We ran optB88-vdW//r2SCAN+rVV10 on the reaction MoO2Cl2 → MoOCl2* + O* on bare CoSi2(111), ending in a Si-Co-Si trilayer (1.10 nm² cell) (remark: not checked against measurements; other bonds change too) and found that its reaction energy (from the separated reactants to the adsorbed products) is -2.16 eV. We ran r2SCAN+rVV10//rev-vdW-DF2 on the reaction Ru(CF3C(O)CC(CF3)O)(hfac)(CO)2* → Ru(hfac)(CO)2* + CF3C(O)CC(CF3)O* on Ru(0001) (hfac: hexafluoroacetylacetonate) (remark: this method puts whole depositions too far uphill) and found that its reaction energy (each species adsorbed separately) is -0.65 eV. We ran optB88-vdW//r2SCAN+rVV10 on the reaction O-H* + MoF6 → O-MoF5* + HF at a full inhibitor layer of butylphosphonic acid (bound by BuPO3H2 + OH* → PC4H10O3* + H2O; 3.4 per nm²), less one molecule per cell, on amorphous SiO2 with 4.1 OH per 100 Å² of surface (1.45 nm² supercell) (remark: not checked against measurements; one patch of a glass that a learned potential made; the slab has a lower form) and found that its reaction energy (from the separated reactants to the adsorbed products) is -0.24 eV. We ran r2SCAN+rVV10//rev-vdW-DF2 on the reaction HI* → H* + I* on Si-terminated tetragonal WSi2(112) (remark: not checked against measurements) and found that its reaction energy (each species adsorbed separately) is -2.08 eV. We ran rev-vdW-DF2 on the reaction CH3C(O)NCH* + O* → CH3C(O)NC* + OH* on Rh(111) (remark: not checked against measurements) and found that its reaction energy (each species adsorbed separately) is -0.05 eV. We ran ωB97M-V//r2SCAN+rVV10 on the ligand transfer F* + TiCl4 → Cl* + TiFCl3, which hands Cl to a top Hf atom (originally bonded to 5 F and 3 O; already with 1 Cl in place of as many F) on F-terminated m-HfO2(-111) (18.3 F nm⁻²) (1.31 nm² surface cell) (remark: not checked against measurements; the ligand ends on another atom; the starting surface has a lower form; the surface is metastable, as it has a lower form) and found that its reaction energy (from the separated reactants to the separated products) is 0.07 eV and its desorption energy of the gaseous product is 0.43 eV. When the etch step ClF3(g) → ClF (on 1 Ti) + 2 F (each on 1 Ti) (ClF3 breaking its Cl-F bond) on clean (100) surface of TiC (1.21 nm² surface cell) is calculated with RPBE//r2SCAN+rVV10 (remark: not checked against measurements), the reaction energy (from the separated reactants to the product) is -4.21 eV. When the step in which adsorbed CH3CH(C)NCHCNCCH2 and adsorbed O react to give adsorbed CH3CH(C)NCHCNCCH and adsorbed OH on Ni(111) is calculated with optB88-vdW//rev-vdW-DF2 (remark: not checked against measurements), the reaction energy (each species adsorbed separately) is 0.07 eV. We ran r2SCAN+rVV10//rev-vdW-DF2 on COH* dissociation to CO* + H* at the (111) surface of iridium (remark: not checked against measurements) and found that its reaction energy (each species adsorbed separately) is -0.79 eV. When the reaction Al(CH3CH(CH2)CH3)3Cl* → Al(CH3CH(CH2)CH3)2Cl* + CH3CH(CH2)CH3* on Al-terminated θ-CuAl2(001) is calculated with r2SCAN+rVV10//rev-vdW-DF2 (remark: this method puts whole depositions too far uphill), the reaction energy (each species adsorbed separately) is -0.44 eV. We ran RPBE//rev-vdW-DF2 on the reaction TaCp(CO)2* → Ta(CO)2* + (Cp)* on Al-terminated Al3Ta(110) (remark: this method puts whole depositions too far uphill) and found that its reaction energy (each species adsorbed separately) is 0.92 eV. When the reaction cyclo[CCCHCHCH]* → CHCHCHCC* on Mo/N-terminated β-Mo2N(001) is calculated with RPBE//rev-vdW-DF2 (remark: not checked against measurements), the reaction energy (each species adsorbed separately) is 0.10 eV.